Formula & System & Functional & Remark & Lower limit of log10 of the uptake-rate ratio Cu(111)/AlN at 150 °C & Lower limit of log10 of the uptake-rate ratio Cu(111)/AlN at 250 °C & Lower limit of log10 of the uptake-rate ratio Cu(111)/AlN at 350 °C & Upper bound on log10 of the uptake-rate ratio, Cu(111) to AlN, at 150 °C & Upper bound on log10 of the uptake-rate ratio, Cu(111) to AlN, at 250 °C & Upper bound on log10 of the uptake-rate ratio, Cu(111) to AlN, at 350 °C \\
\hline
bare Cu(111) versus AlN(0001), with NH2 on three in four of the top Al atoms and NH3 on the rest & initial uptake of tetraisopropoxohafnium with no inhibitor, precursor at 10 Pa & transition-state theory on optB88-vdW//r2SCAN+rVV10 (no better than guessing on published processes) & r2SCAN+rVV10 missed its lab check on sticking probabilities; first steps on ideal surfaces, not a film's selectivity; the limits are for a further step that takes 1 s or no time; this approach missed its lab check on selectivity; uptake on AlN may be too low; uptake on Cu(111) may be too high & 0.0 & 2.7 & 2.6 & 2.3 & 3.7 & 4.6 \\